Nb3HfP4 (Pm-3m, no. 221) | HSE (remark: doubtful) | density of electronic states g(E) within roughly 0.2 eV on either side of the Fermi level 0.519 states/eV per atom